Simulation summary

We ran hybrid DFT (HSE06) on an O vacancy near the interface of monoclinic HfO₂(001) on amorphous SiO₂ (distance from interface 1 into m-HfO₂: 1.5 Å, site bonded to 3 hafnium atoms) (remark: one site in one model; this method missed its lab check) and found that its A_iso(177Hf) of the atom with the highest spin population, q = +1 is 206.6 MHz.